Crystal & Space group & System & Functional & Remark & Result \\
\hline
rutile SnO₂ & - & Sc_Sn defect, charge +1, spin 1, about C2v symmetry, nucleus: Sn with 6 O at 2.01 to 2.18 Å, 2.18 Å from the atom with the most spin, mean of 2 alike & PBEsol on HSE06 geometries & not a gapped ground state in this method; the isotropic part lacks core polarization & a_iso(¹¹⁹Sn) 80.5 MHz; anisotropic ¹¹⁹Sn hyperfine coupling constant b (A∥ = a + 2b) 2.05 MHz \\
4H-SiC & - & Ge_Si-P_Si, 4H polytype, charge +1, on the Si site with 4 C at 1.89 to 1.90 Å and the Si site with 4 C at 1.88 to 1.89 Å, atom: Ge with 4 C at 1.95 to 1.99 Å, part of the defect & PBEsol ΔSCF on r²SCAN geometries & such values missed their lab check & Ge 2p core-level shift with respect to Ge_Si in the 0 charge state 0.45 eV \\
splitting of adsorbed Rh(acac)(CO)₂ into Rh(CH₃C(O)CHC(CH₂)O)(CO)₂* and H* on Rh(111) with a preadsorbed CO density of 7.6 per nm² & - & 1.57 nm² cell, acac: acetylacetonate & harmonic transition-state theory on optB88-vdW//rev-vdW-DF2 & the same calculation in rev-vdW-DF2 missed its lab check on clean surfaces' barriers; the barrier may be far too high, as the path may not begin at the reactant's lowest pose; may be too fast, as any rise to the separated fragments isn't counted & log10 kf(200 °C) in s⁻¹ 0.7; log10 kf(300 °C) in s⁻¹ 2.5; log10 kf(400 °C) in s⁻¹ 3.8; log10 of the unblocked reaction probability per gas-surface encounter at 300 °C (no blocking by the layer) 0.0 \\
Co solute at the fcc Ir Σ3 (112)[11̄0] STGB & - & substituted for Ir, areal solute concentration 1.38 atoms/nm² & DFT-PBEsol & - & m_Co, magnetic moment of the Co solute 1.28 μ_B \\
C₂H₂ on Al-terminated D0₂₃-ZrAl₃(110) & - & - & RPBE//rev-vdW-DF2 & the same calculation in rev-vdW-DF2 missed its lab check & chemisorption or physisorption energy (negative if bound) -1.86 eV; formation energy ΔEf with respect to gaseous CH₄ and H₂ 2.68 eV \\
CHF₃/InP(110), clean surface & - & non-dissociative adsorption, θ = 0.68 nm⁻² & r²SCAN+rVV10 & - & surface deformation energy 0.01 eV; ΔE_def of the adsorbate 0.02 eV; E_int between the deformed adsorbate and surface -0.39 eV; non-local van der Waals contribution to the adsorption energy -0.15 eV; adsorption-induced change in zero-point energy 0.01 eV; maximum harmonic frequency of the adsorbate 3117 1/cm \\
W at the coincidence-type interphase boundary between (111)-oriented Cu and (0001)-oriented, Ta-terminated trigonal Ta₂N & - & area per solute 0.72 nm², supercell with 13:9 surface cells, rotation angle 13.9°, in-plane strains in Ta₂N of -1.2% and -1.2% & DFT (r2SCAN) & this method missed its lab check; an idealized interface, with no sites tried inside the Ta2N; the conductor would break within itself first & solute-induced change in the work of separation per solute atom in the Rice-Wang model, solute on the Ta₂N side after fracture (negative = embrittling) 0.66 eV; change in work of separation per unit area, solute on the Ta₂N fracture surface 0.15 J m⁻² \\
ZB GaAs & - & Pt_Ga defect, charge +1, spin 1, about Cs symmetry, nucleus: Ga with 4 As at 2.44 to 2.47 Å, 4.04 Å from the atom with the most spin, mean of 3 alike & r²SCAN on HSE06 geometries & the ground state is unsure; sensitive to the k-mesh; rough, as it's sensitive to the k-mesh; the isotropic part lacks core polarization; in a test radical the isotropic part was over 25% off the all-electron value & gallium-69 contact hyperfine constant 41.7 MHz; ⁶⁹Ga anisotropic hyperfine parameter b (A∥ = a + 2b) 3.63 MHz \\
hydroxylated monoclinic HfO₂(1̄11) with terminal and bridging OH densities of 2.3 and 2.3 nm⁻² respectively & - & band of the Ta-Cl stretch of Cl bonded to Ta (one mode per cell) at the reacting site after the step O-H* + TaCl5 → O-TaCl4* + HCl, in-plane cell area of 1.3 nm² & rev-vdW-DF2 & such values missed their lab check in r2SCAN+rVV10; the product may have lower forms & harmonic wavenumber 364 1/cm \\
aluminum on the zirconium site near the interface of a-ZrO₂ on a-Al₂O₃ & - & 0.7 Å deep in the a-ZrO₂ layer measured from interface 1, bonded to 7 O & DFT (r2SCAN) & one site in one model; shallow levels aren't counted; includes a wider rearrangement of the stack & lowest-formation-energy charge state with the Fermi level at the valence band edge of amorphous ZrO₂ 1 e; stable charge state at the CBM of amorphous ZrO₂ -1 e \\
H transfer to the surface (SiH₃CH₃* → SiH₂CH₃* + H*) on the Si-terminated (112) slab of tetragonal WSi₂ with a preadsorbed Cl layer of 8.0 atoms nm⁻² & - & in-plane cell area 1.24 nm² & rev-vdW-DF2 & this method missed its lab check on clean surfaces' barriers; the surface itself rearranges; the layer rearranges into a higher form than its reference, and a lower one may exist; the layer rearranges into a lower form than its reference; the layer has a lower arrangement that the search missed; counts from the reactant's rearranged layer; the top may be too high, as its layer is in a higher form than the reactant's; may include a further rebuilding of the surface & reverse activation energy relative to the separately adsorbed products 1.63 eV \\
polar orthorhombic (Pca21) Hf0.5Zr0.5O2 with N on 3.12% of the anion sites and compensating vacancies on 1.56% of the O sites & - & (111) film at +2% biaxial strain, one quasi-random Hf16Zr16O61N2 cell, single domain, axis 1 the long one and 3 along the polarization as counted from fluorite & DFT (LDA) & not checked against measurements & effective thin-film piezoelectric coefficient d33,f (substrate-clamped, along the surface normal) 0.00 pm/V \\
clean Si₀.₅Ge₀.₅(001)-2×1 & - & band of the Si-H stretch of SiH3 bonded to Si (the lower in wavenumber of 2 such; one mode per cell) at the reacting site after the step Si2H6(g) → Si2H5* + H* (at the two atoms of one dimer (bare Si and bare Si)), in-plane cell area of 2.5 nm² & rev-vdW-DF2 & not checked against measurements; the product may have lower forms & infrared intensity per cell for polarization perpendicular to the surface 12 km/mol \\
Nb4N3 & I4/mmm & B migration by the interstitial mechanism, on the way B takes a site of N and pushes that atom out, at the highest saddle for diffusion in three dimensions, B next to 6 Nb, host N displaced off the lattice sites & DFT (r2SCAN) & - & shortest B-Nb interatomic distance 2.00 Å; distance from B to the nearest occupied ideal Nb lattice site 1.45 Å; off-centre distance of B from the nearest N vacancy site 1.6 Å; B jump distance 3.11 Å \\
amorphous phase of In-Ga-Zn-O with 1:2:1 cation stoichiometry & - & Ga atom (bonded to 4 O; 3.85 Å from the defect) at an O vacancy with one H 3.9 Å away (charge -1; as H on metal; the missing O was bonded to 2 Ga and 1 Zn; the metals nearest to the vacant site are Ga at 1.3 Å, Ga at 2.1 Å, In at 2.1 Å, Ga at 3.3 Å and Ga at 3.4 Å) & LAK on r²SCAN geometries & such values missed their lab check; a learned potential made the glass; metals trap two of the electrons, and in HSE06 such forms are almost never as stable as charge +1 & ⁷¹Ga NMR quadrupolar coupling parameter C_Q 11.4 MHz \\
Cl diffusion along the Σ17 (410)[001] symmetric tilt grain boundary in fcc Cu & - & - & DFT (r2SCAN) & this method missed its lab check & energy difference between substitutional Cl and the most stable state of Cl there 0.32 eV; excess energy of the Cl_Cu–V_Cu defect complex over the most favorable Cl state there 0.00 eV; E(Cl interstitial or interstitialcy) − E(most stable Cl state there) 0.55 eV \\